First-principles data

1. LiNbO3 (P4mm): DD-RSH-CAM calculated band gap 4.68 eV; vs measured: LiNbO3 (R3c): optical gap 3.8 eV (optical absorption)